Relaxed structures from a DFT study of randomly placed Zr atoms on Sc sites in Al3Sc (Pm-3m); 2.9 per 100 lattice sites, or 12% of the Sc sites

They can include metastable forms, forms that only their symmetry keeps from distorting, and reference structures, such as a clean host or a free molecule. Many lattices were held, and may come from another functional. Learned potentials proposed many of the starting structures, and made any amorphous part.

A periodic cell (156 Al, 46 Sc and 6 Zr atoms), relaxed in PBEsol with the lattice free:
208
Lattice="-0.0006 8.1486 -12.2215 -0.0002 12.2221 8.1471 16.2747 -0.0006 0.0006" pbc="T T T"
Al 2.036 8.149 -10.183
Al 6.103 8.149 -10.183
Al 10.171 8.148 -10.185
Al 14.238 8.149 -10.184
Al 4.068 10.186 -10.186
Al 8.137 10.184 -10.186
Al 12.203 10.179 -10.193
Al 16.272 10.184 -10.19
Al 2.034 6.113 -8.146
Al 6.104 6.111 -8.146
Al 10.175 6.11 -8.147
Al 14.234 6.113 -8.147
Sc 8.138 8.147 -8.148
Sc 16.272 8.149 -8.149
Sc 4.068 8.151 -8.143
Sc 12.205 8.157 -8.146
Al 2.032 10.189 -8.149
Al 6.106 10.189 -8.147
Al 10.164 10.18 -8.148
Al 14.246 10.181 -8.148
Sc 4.067 12.221 -8.148
Sc 8.144 12.224 -8.148
Zr 12.207 12.222 -8.148
Sc 16.267 12.222 -8.148
Al 10.171 4.074 -6.107
Al -0.001 6.116 -6.124
Al 4.068 6.113 -6.128
Al 8.135 6.109 -6.114
Al 12.205 6.111 -6.115
Al 2.027 8.149 -6.123
Al 6.111 8.148 -6.12
Al 10.169 8.148 -6.108
Al 14.241 8.149 -6.109
Al -0.001 10.185 -6.109
Al 4.067 10.191 -6.117
Al 8.136 10.184 -6.112
Al 12.204 10.179 -6.103
Al 2.033 12.223 -6.114
Al 6.104 12.222 -6.114
Al 10.166 12.223 -6.103
Al 14.245 12.222 -6.103
Al -0.001 14.254 -6.117
Al 4.067 14.256 -6.112
Al 8.135 14.26 -6.109
Al 12.205 14.263 -6.104
Al 2.041 16.297 -6.118
Al 6.1 16.297 -6.109
Al 10.171 16.297 -6.107
Al 14.236 16.297 -6.117
Zr 0.01 4.075 -4.072
Zr 4.061 4.083 -4.074
Sc 8.131 4.074 -4.073
Sc 12.214 4.075 -4.075
Al 2.03 6.118 -4.074
Al 6.114 6.109 -4.074
Al 10.171 6.11 -4.073
Al 14.237 6.117 -4.073
Sc 0.007 8.138 -4.075
Zr 4.069 8.14 -4.075
Sc 8.13 8.145 -4.074
Sc 12.206 8.147 -4.075
Al 2.027 10.191 -4.074
Al 6.107 10.19 -4.074
Al 10.168 10.182 -4.074
Al 14.246 10.181 -4.073
Sc 0 12.23 -4.074
Sc 4.067 12.216 -4.074
Sc 8.136 12.222 -4.074
Sc 12.206 12.22 -4.075
Al 2.042 14.253 -4.074
Al 6.1 14.26 -4.073
Al 10.17 14.263 -4.073
Al 14.236 14.255 -4.073
Zr 0.001 16.298 -4.074
Sc 4.061 16.296 -4.074
Sc 8.135 16.297 -4.074
Sc 12.213 16.296 -4.074
Al 2.043 18.341 -4.072
Al 6.101 18.332 -4.072
Al 10.172 18.331 -4.073
Al 14.233 18.34 -4.074
Sc -0.001 20.361 -4.074
Al 0 2.027 -2.026
Al 4.069 2.029 -2.029
Al 8.136 2.035 -2.036
Al 12.206 2.035 -2.037
Al 2.034 4.075 -2.02
Al 6.11 4.075 -2.029
Al 10.174 4.075 -2.038
Al 14.234 4.075 -2.031
Al 0 6.12 -2.025
Al 4.067 6.114 -2.021
Al 8.135 6.109 -2.035
Al 12.206 6.111 -2.034
Al 2.027 8.15 -2.027
Al 6.111 8.148 -2.028
Al 10.17 8.149 -2.04
Al 14.241 8.15 -2.039
Al -0.001 10.184 -2.042
Al 4.068 10.19 -2.033
Al 8.136 10.184 -2.038
Al 12.204 10.179 -2.047
Al 2.034 12.222 -2.034
Al 6.104 12.222 -2.035
Al 10.166 12.222 -2.046
Al 14.243 12.222 -2.045
Al -0.002 14.254 -2.032
Al 4.067 14.256 -2.036
Al 8.136 14.259 -2.04
Al 12.204 14.262 -2.045
Al 2.042 16.296 -2.028
Al 6.1 16.296 -2.037
Al 10.172 16.296 -2.04
Al 14.234 16.296 -2.031
Al 4.067 18.333 -2.033
Al 8.136 18.332 -2.038
Al 12.204 18.333 -2.033
Al 16.272 18.338 -2.028
Sc 4.069 -0.001 0.001
Sc 12.206 -0.002 0.001
Al 2.033 2.034 0
Al 6.105 2.036 0.001
Al 10.171 2.036 0.001
Al 14.241 2.033 0.001
Sc -0.002 4.075 -0.007
Sc 4.068 4.074 -0.006
Sc 8.139 4.074 0
Sc 12.207 4.073 0.005
Al 2.033 6.114 0
Al 6.105 6.112 0
Al 10.173 6.114 0.002
Al 14.239 6.116 0.002
Sc 8.138 8.148 0
Sc -0.001 8.152 0.001
Sc 4.068 8.151 -0.006
Sc 12.206 8.156 0
Al 2.032 10.189 0.001
Al 6.106 10.188 0.001
Al 10.165 10.178 0.001
Al 14.245 10.18 0.001
Sc 4.068 12.22 0
Sc 8.145 12.222 -0.001
Zr 12.206 12.221 0.001
Sc 16.267 12.22 0
Al 2.034 14.254 0.001
Al 6.105 14.256 0.001
Al 10.166 14.265 0
Al 14.244 14.262 0
Sc -0.002 16.295 -0.003
Sc 4.068 16.294 0.006
Sc 8.138 16.295 -0.001
Sc 12.206 16.286 0
Al 2.033 4.075 2.035
Al 6.104 4.075 2.037
Al 10.166 4.075 2.03
Al 14.247 4.074 2.029
Al 4.068 6.111 2.034
Al 8.137 6.112 2.036
Al 12.204 6.118 2.028
Al 16.273 6.111 2.035
Al 2.034 8.15 2.038
Al 6.102 8.149 2.037
Al 10.17 8.149 2.038
Al 14.243 8.149 2.04
Al -0.002 10.184 2.042
Al 4.068 10.185 2.038
Al 8.137 10.183 2.039
Al 12.204 10.176 2.047
Al 2.034 12.224 2.035
Al 6.105 12.223 2.035
Al 10.164 12.222 2.045
Al 14.246 12.222 2.044
Al -0.001 14.254 2.028
Al 4.068 14.251 2.029
Al 8.136 14.259 2.037
Al 12.204 14.265 2.043
Al 2.031 16.297 2.02
Al 6.11 16.297 2.03
Al 14.238 16.296 2.032
Al 2.035 6.108 4.073
Al 6.103 6.11 4.074
Al 10.166 6.118 4.075
Al 14.246 6.116 4.075
Sc 0.001 8.146 4.08
Sc 4.068 8.146 4.074
Sc 8.136 8.147 4.075
Sc 12.207 8.14 4.074
Al 2.036 10.188 4.076
Al 6.102 10.186 4.075
Al 10.172 10.183 4.075
Al 14.241 10.186 4.076
Sc 0.001 12.231 4.075
Sc 4.069 12.228 4.073
Sc 8.137 12.223 4.075
Sc 12.206 12.224 4.067
Al 2.037 14.249 4.074
Al 6.107 14.257 4.075
Al 10.171 14.264 4.075
Al 14.237 14.258 4.074
Al 0 10.192 6.101
Al 4.068 10.186 6.108
Al 8.136 10.183 6.11
Al 12.205 10.186 6.106
Al 2.037 12.224 6.112
Al 6.103 12.223 6.112
Al 10.173 12.222 6.109
Al 14.237 12.223 6.11
Sc 8.137 12.22 8.147

A periodic cell (156 Al, 46 Sc and 6 Zr atoms), relaxed in PBEsol with the lattice free:
208
Lattice="-12.2191 -8.1441 -4.0751 -8.1449 4.0748 12.2163 -4.0761 12.2176 -8.1442" pbc="T T T"
Sc -16.297 4.074 -12.21
Al -14.25 4.075 -10.191
Al -12.224 6.109 -10.185
Al -14.25 -2.027 -8.146
Al -14.256 2.033 -8.146
Zr -16.295 4.085 -8.147
Sc -12.228 4.072 -8.146
Al -14.244 6.111 -8.146
Al -10.187 6.109 -8.146
Sc -12.228 8.147 -8.145
Sc -8.148 8.146 -8.148
Al -6.113 10.18 -8.145
Al -12.221 -2.036 -6.109
Al -14.256 0.003 -6.108
Al -10.183 0.002 -6.11
Al -16.295 2.029 -6.111
Al -12.222 2.037 -6.109
Al -18.334 4.075 -6.109
Al -14.25 4.075 -6.101
Al -10.183 4.074 -6.111
Al -16.296 6.112 -6.098
Al -12.222 6.108 -6.108
Al -8.15 6.11 -6.112
Al -14.248 8.147 -6.1
Al -10.185 8.146 -6.11
Al -6.114 8.146 -6.111
Al -8.149 10.181 -6.11
Al -4.077 10.175 -6.111
Al -6.123 12.219 -6.116
Sc -12.22 -4.072 -4.07
Al -14.256 -2.033 -4.075
Al -10.181 -2.035 -4.073
Sc -16.294 0.003 -4.071
Sc -12.219 0.002 -4.074
Sc -8.147 0.001 -4.075
Al -18.326 2.032 -4.074
Al -14.255 2.04 -4.073
Al -10.181 2.039 -4.074
Al -6.117 2.031 -4.073
Sc -16.301 4.073 -4.082
Sc -12.219 4.073 -4.073
Sc -8.141 4.073 -4.074
Zr -4.074 4.074 -4.071
Al -18.326 6.118 -4.074
Al -14.256 6.108 -4.073
Al -10.182 6.108 -4.072
Al -6.118 6.117 -4.073
Sc -16.293 8.146 -4.08
Sc -12.22 8.144 -4.072
Sc -8.148 8.146 -4.073
Sc -4.074 8.142 -4.074
Al -10.186 10.185 -4.072
Al -6.112 10.174 -4.072
Sc -8.141 12.217 -4.067
Al -12.22 -6.106 -2.052
Al -16.294 -2.04 -2.05
Al -14.266 -4.07 -2.049
Al -10.174 -4.071 -2.047
Al -6.111 -4.072 -2.037
Al -12.22 -2.032 -2.045
Al -8.148 -2.036 -2.039
Al -14.251 0.002 -2.047
Al -10.182 0 -2.037
Al -6.112 0.001 -2.037
Al -16.294 2.044 -2.045
Al -12.22 2.037 -2.038
Al -8.147 2.035 -2.036
Al -4.075 2.029 -2.032
Al -18.321 4.075 -2.033
Al -14.258 4.073 -2.041
Al -10.18 4.074 -2.037
Al -6.12 4.074 -2.03
Al -2.029 4.074 -2.029
Al -20.369 6.117 -2.032
Al -16.295 6.109 -2.037
Al -12.221 6.108 -2.038
Al -8.149 6.109 -2.034
Al -4.076 6.119 -2.03
Al -18.327 8.147 -2.037
Al -14.259 8.147 -2.038
Al -10.185 8.147 -2.038
Al -6.112 8.148 -2.035
Al -16.294 10.181 -2.038
Al -12.221 10.183 -2.04
Al -8.149 10.175 -2.043
Al -10.188 12.22 -2.045
Al -14.27 -6.102 -0.002
Sc -16.291 -4.062 -0.002
Zr -12.218 -4.079 -0.003
Al -14.254 -2.037 -0.002
Al -10.179 -2.028 -0.002
Al -6.11 -2.037 -0.001
Zr -16.291 0 -0.001
Sc -12.227 -0.006 -0.003
Sc -8.145 0 0.001
Sc -4.073 -0.001 -0.003
Al -18.335 2.043 -0.002
Al -14.248 2.043 -0.002
Al -10.186 2.033 0
Al -6.109 2.035 -0.001
Al -2.039 2.036 0
Sc -20.365 4.076 -0.012
Sc -16.293 4.066 0
Sc -12.22 4.074 -0.002
Sc -8.147 4.071 0.006
Sc -4.076 4.074 -0.009
Al -22.404 6.113 -0.002
Al -18.326 6.112 -0.002
Al -14.258 6.109 -0.001
Al -10.183 6.112 0
Al -6.114 6.112 0.001
Sc -20.366 8.146 -0.005
Sc -16.293 8.149 -0.001
Sc -12.221 8.146 -0.004
Sc -8.149 8.153 0.001
Al -18.331 10.184 -0.002
Al -14.255 10.185 0
Al -10.191 10.176 0
Sc -12.212 12.22 -0.001
Zr -8.148 12.218 0.002
Al -10.19 14.262 0.001
Al -14.263 -4.07 2.043
Al -16.293 -2.039 2.046
Al -12.22 -2.031 2.04
Al -8.147 -2.034 2.038
Al -18.334 0.004 2.043
Al -14.249 0.002 2.043
Al -10.184 0.002 2.033
Al -6.105 0.002 2.037
Al -20.367 2.041 2.031
Al -16.293 2.044 2.041
Al -12.22 2.036 2.033
Al -8.146 2.03 2.028
Al -4.074 2.037 2.033
Al -22.399 4.077 2.03
Al -18.333 4.075 2.034
Al -14.253 4.074 2.037
Al -10.19 4.074 2.027
Al -6.101 4.075 2.028
Al -20.368 6.109 2.031
Al -16.294 6.109 2.032
Al -12.221 6.112 2.034
Al -8.148 6.116 2.026
Al -18.331 8.148 2.035
Al -14.255 8.147 2.035
Al -10.187 8.148 2.039
Al -6.114 8.146 2.03
Al -16.295 10.183 2.034
Al -12.221 10.179 2.036
Al -8.148 10.175 2.044
Al -14.256 12.22 2.032
Al -10.192 12.219 2.043
Al -12.221 14.259 2.036
Sc -16.294 -4.077 4.072
Al -18.329 -2.032 4.07
Al -14.256 -2.035 4.072
Al -10.178 -2.032 4.072
Sc -20.372 0.003 4.069
Sc -16.291 0.005 4.064
Sc -12.218 0.001 4.071
Sc -8.145 0.01 4.071
Al -18.332 2.039 4.071
Al -14.252 2.042 4.071
Al -10.188 2.032 4.072
Al -6.099 2.035 4.072
Sc -20.368 4.077 4.071
Sc -16.295 4.073 4.068
Sc -12.21 4.075 4.071
Zr -8.145 4.075 4.07
Al -18.33 6.114 4.07
Al -14.257 6.108 4.072
Al -10.187 6.119 4.072
Al -6.108 6.109 4.072
Sc -16.292 8.148 4.069
Sc -12.222 8.146 4.078
Sc -8.139 8.139 4.072
Al -14.258 10.185 4.071
Al -10.182 10.18 4.072
Sc -12.221 12.22 4.072
Al -18.333 -4.07 6.108
Al -20.366 -2.037 6.107
Al -16.292 -2.033 6.104
Al -18.329 0.004 6.104
Al -14.255 0.003 6.106
Al -10.181 0.003 6.111
Al -16.293 2.038 6.104
Al -12.218 2.038 6.11
Al -8.146 2.033 6.112
Al -4.073 2.043 6.103
Al -14.255 4.076 6.104
Al -10.187 4.076 6.113
Al -6.103 4.075 6.113
Al -16.292 6.11 6.104
Al -12.22 6.106 6.102
Al -8.147 6.115 6.114
Al -14.263 8.148 6.101
Al -10.177 8.147 6.102
Al -12.221 10.189 6.101
Al -18.326 -2.033 8.143
Sc -16.29 0.003 8.141
Sc -12.22 -0.001 8.143
Al -14.253 2.04 8.143
Al -10.183 2.037 8.143
Sc -12.218 4.082 8.144
Sc -8.146 4.074 8.136
Al -10.176 6.106 8.145
Al -12.219 2.038 10.175
Al -10.177 4.075 10.18

A periodic cell (156 Al, 46 Sc and 6 Zr atoms), relaxed in PBEsol with the lattice free:
208
Lattice="-4.0782 12.2151 0.0001 0.0001 -0.0001 -16.2889 -16.3011 -4.0678 0" pbc="T T T"
Al -12.226 -2.035 -14.252
Al -14.265 0.004 -14.254
Al -16.303 2.039 -14.251
Al -12.227 2.039 -14.252
Al -18.339 4.075 -14.252
Al -14.266 4.076 -14.252
Al -10.19 4.074 -14.252
Al -16.304 6.11 -14.254
Al -12.23 6.111 -14.254
Al -8.153 6.11 -14.254
Al -18.342 8.146 -14.253
Al -14.268 8.146 -14.251
Al -10.189 8.146 -14.251
Al -6.116 8.143 -14.251
Al -4.079 10.176 -14.253
Al -16.303 -2.032 -14.249
Al -10.192 0.004 -14.249
Al -6.118 0.003 -14.239
Al -2.029 0 -14.246
Al -8.151 2.043 -14.243
Al -4.076 2.038 -14.236
Al -6.122 4.072 -14.242
Al -2.026 4.071 -14.241
Al -4.077 6.113 -14.247
Al -12.23 10.174 -14.246
Al -8.154 10.17 -14.248
Al -14.262 -2.033 -12.215
Al -10.19 -2.035 -12.217
Sc -16.301 0.004 -12.212
Sc -12.226 0.002 -12.218
Sc -8.152 0.001 -12.221
Sc -4.076 0 -12.224
Sc 0 -0.001 -12.217
Al -18.339 2.043 -12.215
Al -14.263 2.041 -12.215
Al -10.191 2.039 -12.216
Al -6.116 2.038 -12.218
Al -2.037 2.035 -12.217
Sc -16.303 4.075 -12.217
Sc -12.226 4.075 -12.217
Sc -8.152 4.074 -12.215
Sc -4.077 4.072 -12.223
Al -18.341 6.111 -12.216
Al -14.266 6.11 -12.216
Al -10.19 6.11 -12.214
Al -6.117 6.111 -12.215
Sc -16.305 8.145 -12.217
Sc -12.227 8.145 -12.217
Sc -8.152 8.145 -12.216
Sc -4.078 8.143 -12.217
Al -10.192 10.178 -12.217
Al -6.114 10.178 -12.215
Al -16.301 -2.039 -10.188
Al -12.228 -2.035 -10.182
Al -8.153 -2.033 -10.18
Al -14.258 0.004 -10.186
Al -10.189 0.002 -10.179
Al -6.114 0.002 -10.183
Al -2.041 0.002 -10.183
Al -16.303 2.046 -10.188
Al -12.229 2.038 -10.182
Al -8.153 2.034 -10.181
Al -4.076 2.034 -10.186
Al -18.342 4.077 -10.181
Al -14.264 4.074 -10.182
Al -10.19 4.074 -10.179
Al -6.112 4.073 -10.18
Al -2.046 4.073 -10.189
Al -16.304 6.11 -10.178
Al -12.229 6.109 -10.18
Al -8.153 6.109 -10.178
Al -4.076 6.108 -10.183
Al -18.339 8.148 -10.181
Al -14.267 8.145 -10.18
Al -10.19 8.144 -10.179
Al -6.116 8.145 -10.179
Al -8.153 10.181 -10.181
Al -4.077 10.18 -10.178
Al -14.256 -2.038 -8.144
Al -10.19 -2.033 -8.144
Zr -16.302 0.004 -8.144
Sc -12.231 0.002 -8.144
Sc -8.149 0.002 -8.14
Sc -4.076 0.002 -8.145
Sc -0.001 0.005 -8.144
Al -14.259 2.045 -8.144
Al -10.192 2.037 -8.144
Al -6.111 2.04 -8.145
Al -2.045 2.029 -8.146
Sc -16.303 4.07 -8.144
Sc -12.228 4.073 -8.145
Sc -8.152 4.072 -8.144
Sc -4.07 4.07 -8.145
Al -18.341 6.112 -8.143
Al -14.267 6.109 -8.144
Al -10.191 6.108 -8.145
Al -6.112 6.105 -8.144
Al -2.046 6.115 -8.145
Sc -16.304 8.148 -8.144
Sc -12.228 8.145 -8.144
Sc -8.151 8.145 -8.14
Sc -4.078 8.142 -8.144
Al -10.192 10.181 -8.144
Al -6.113 10.184 -8.144
Al -16.301 -2.04 -6.102
Al -12.227 -2.036 -6.108
Al -14.256 0.003 -6.1
Al -10.194 0.003 -6.115
Al -6.109 0.001 -6.115
Al -2.04 0.001 -6.107
Al -16.304 2.046 -6.102
Al -12.229 2.04 -6.108
Al -8.153 2.042 -6.114
Al -4.076 2.034 -6.106
Al -18.343 4.076 -6.106
Al -14.264 4.075 -6.107
Al -10.194 4.075 -6.112
Al -6.108 4.073 -6.112
Al -2.046 4.073 -6.101
Al -16.304 6.109 -6.11
Al -12.228 6.108 -6.11
Al -8.152 6.101 -6.116
Al -4.077 6.106 -6.109
Al -18.34 8.148 -6.108
Al -14.267 8.145 -6.108
Al -10.195 8.145 -6.119
Al -6.108 8.144 -6.117
Al -12.23 10.178 -6.117
Al -8.155 10.186 -6.118
Al -4.079 10.181 -6.112
Al -14.26 -2.031 -4.072
Al -10.196 -2.044 -4.071
Sc -16.304 0.003 -4.078
Sc -12.219 0.003 -4.071
Zr -8.151 0.001 -4.067
Sc -4.081 -0.005 -4.067
Al -18.34 2.045 -4.071
Al -14.262 2.038 -4.073
Al -10.197 2.049 -4.072
Al -6.107 2.046 -4.07
Al -2.039 2.031 -4.072
Sc -16.301 4.075 -4.072
Sc -12.226 4.075 -4.071
Sc -8.151 4.074 -4.074
Sc -4.077 4.073 -4.068
Al -18.342 6.109 -4.072
Al -14.263 6.114 -4.072
Al -10.196 6.103 -4.074
Al -6.11 6.102 -4.073
Sc -16.306 8.145 -4.071
Sc -12.221 8.15 -4.073
Zr -8.152 8.145 -4.073
Sc -4.084 8.142 -4.072
Al -10.191 10.178 -4.072
Al -6.107 10.186 -4.072
Sc -4.077 12.214 -4.072
Al -4.077 2.038 -2.053
Al -16.303 -2.032 -2.041
Al -12.225 -2.035 -2.036
Al -14.264 0.005 -2.036
Al -10.201 0.004 -2.034
Al -6.109 0.001 -2.044
Al -2.029 0 -2.043
Al -16.303 2.038 -2.039
Al -12.227 2.041 -2.035
Al -8.152 2.054 -2.042
Al -18.34 4.075 -2.038
Al -14.265 4.076 -2.035
Al -10.193 4.075 -2.032
Al -6.118 4.072 -2.044
Al -2.028 4.071 -2.047
Al -16.305 6.11 -2.035
Al -12.229 6.11 -2.034
Al -8.152 6.101 -2.03
Al -4.077 6.111 -2.04
Al -18.342 8.146 -2.034
Al -14.268 8.148 -2.037
Al -10.195 8.147 -2.03
Al -6.108 8.143 -2.031
Al -12.228 10.167 -2.037
Al -8.155 10.178 -2.034
Al -4.079 10.177 -2.034
Al -14.265 -2.029 0.001
Al -10.195 -2.04 0
Sc -16.309 0.003 -0.001
Sc -12.22 0.003 0
Zr -8.143 0.003 -0.007
Zr -4.081 0.007 0.001
Sc -0.004 0.001 0
Al -18.333 2.045 0.001
Al -14.266 2.036 0.002
Al -10.196 2.048 0.001
Al -6.118 2.046 0
Al -2.023 2.034 0.001
Sc -16.303 4.074 -0.001
Sc -12.228 4.074 0.001
Sc -8.145 4.068 0
Zr -4.076 4.065 0
Al -18.343 6.11 0.002
Al -14.265 6.113 0.001
Al -10.19 6.107 0.001
Al -6.12 6.11 0.001
Sc -16.303 8.147 0
Sc -8.152 8.147 -0.006
Sc -4.079 8.139 0
Sc -12.226 8.151 0
Al -10.188 10.169 0
Al -6.109 10.177 0.001
